HSE12s run on Ti4C2SnPb (P2/m) finished: longitudinal wave velocity of the polycrystalline aggregate = 5.582 km/s, transverse acoustic velocity vT in polycrystalline form = 3.020 km/s, elastic Debye temperature θD = 405.9 K